First-principles data

Calculations on the boron–vacancy complex (BGe–VSi) in zinc-blende SiGe (an ordered alloy, charge 0, spin 1/2, about Cs symmetry, nucleus: Ge with 3 Si at 2.41 to 2.48 Å, 3.69 Å from the atom with the most spin, mean of 2 alike) with HSE06 hybrid DFT (remark: rough, as it's sensitive to the k-mesh; the isotropic part lacks core polarization) yield an isotropic ⁷³Ge hyperfine constant of -32.8 MHz and a ⁷³Ge axial hyperfine parameter b (defined by A∥ = a + 2b) of -1.93 MHz.
With PBEsol on HSE06 geometries, we obtain for the vacancy–fluorine complex (V<sub>Ge</sub>–F<sub>i</sub>) in germanium (Ge) (at the measured lattice, charge -2, spin 1/2, about C1 symmetry, nucleus: Ge with 4 Ge at 2.46 to 2.54 Å, 5.61 Å from the atom with the most spin) (remark: probably depends on the cell's size; sensitive to the k-mesh; the isotropic part lacks core polarization) an isotropic ⁷³Ge hyperfine constant of -21.8 MHz and a ⁷³Ge axial hyperfine parameter b (defined by A∥ = a + 2b) of -2.47 MHz.
With PBEsol on HSE06 geometries, we obtain for the vacancy–vacancy complex (VGe–VO) in rutile germania (charge -1, spin 1/2, about Cs symmetry, nucleus: Ge with 6 O at 1.87 to 1.95 Å, 3.36 Å from the atom with the most spin) (remark: the isotropic part lacks core polarization) an isotropic ⁷³Ge hyperfine constant of 1.05 MHz and a ⁷³Ge axial hyperfine parameter b (defined by A∥ = a + 2b) of -0.04 MHz.